DFT results

Q: What does HSE12 give for the (112̄0) surface plane of KTe (space group P6₃/mmc) (d_slab = 11.1 Å)?
A: The valence band maximum below the vacuum level is 4.25 eV.

Task: estimate the DFT (LDA) result for the (101̄0) surface plane of MgCsBr₃ (space group P6₃/mmc) (d_slab = 19.6 Å).
Answer: valence band maximum below the vacuum level 5.96 eV

Q: What does DFT-r2SCAN give for the (010) surface plane of AgAuK₂O₄ (space group Amm2) (d_slab = 6.4 Å)?
A: The valence band maximum below the vacuum level is 4.11 eV.

Q: What does DFT-PBEsol give for the (010) surface plane of GdSeO₃Cl (space group Pnma) (d_slab = 10.5 Å)?
A: The valence band maximum below the vacuum level is 7.17 eV.

Q: What does r²SCAN+D4+SOC give for a 2D slab of Ga₃InSe₃S (space group Pm) (number of layers: 2) (remark: doubtful)?
A: The valence band maximum below the vacuum level is 5.70 eV.

Q: What does DFT-r2SCAN give for the (010) surface plane of OsCs₂O₂F₄ (space group C2/m) (d_slab = 6.3 Å)?
A: The valence band maximum below the vacuum level is 4.96 eV.

Task: estimate the rev-vdW-DF2 result for the (001) surface plane of KRb₄F₅ (space group I4/m) (d_slab = 11.1 Å).
Answer: valence band maximum below the vacuum level 5.85 eV

Task: estimate the DFT-HSE06 result for the (101) surface of CdCoOS (space group P4/nmm) (10.2 Å film).
Answer: valence band maximum below the vacuum level 5.82 eV

Task: estimate the DFT-PBEsol result for a 2D slab of Mo₂SSe₂Te (space group Cm) (layer number N = 1) (remark: doubtful).
Answer: valence band maximum below the vacuum level 5.40 eV

Task: estimate the HLE17 result for the (010) surface plane of TlHClBr (space group Cm) (d_slab = 15.0 Å).
Answer: valence band maximum below the vacuum level 7.35 eV

Q: What does DFT-r2SCAN give for the (010) surface plane of TlCNS (space group Pbcm) (d_slab = 10.0 Å)?
A: The valence band maximum below the vacuum level is 5.89 eV.

Q: What does optB88-vdW give for the (010) surface plane of ZnCd₃S₃Se (space group Cm) (d_slab = 10.2 Å)?
A: The valence band maximum below the vacuum level is 6.11 eV.